{"compound": "C9H6N12S4Zn4", "space_group": "R3m", "method": "r²SCAN+rVV10", "average volume of zinc atoms by Bader partitioning [Å3]": 11.9, "average volume of carbon atoms by Bader partitioning [Å3]": 9.1, "average volume of nitrogen atoms by Bader partitioning [Å3]": 14.9, "average volume of hydrogen atoms by Bader partitioning [Å3]": 5.2, "average volume of sulfur atoms by Bader partitioning [Å3]": 28.6}
{"compound": "Hf2CoPt9", "space_group": "P4/mmm", "method": "r²SCAN", "average volume of hafnium atoms by Bader partitioning [Å3]": 11.2, "average volume of cobalt atoms by Bader partitioning [Å3]": 10.2, "average volume of platinum atoms by Bader partitioning [Å3]": 17.2}
{"compound": "CaPt3Ge2", "space_group": "P6/mmm, No. 191", "method": "r²SCAN", "average volume of calcium atoms by Bader partitioning [Å3]": 13.9, "average volume of platinum atoms by Bader partitioning [Å3]": 22.0, "average volume of germanium atoms by Bader partitioning [Å3]": 14.2}
{"compound": "Rh2IrAl8", "space_group": "Cm, No. 8", "method": "r²SCAN", "average volume of rhodium atoms by Bader partitioning [Å3]": 33.0, "average volume of iridium atoms by Bader partitioning [Å3]": 36.1, "average volume of aluminum atoms by Bader partitioning [Å3]": 8.5}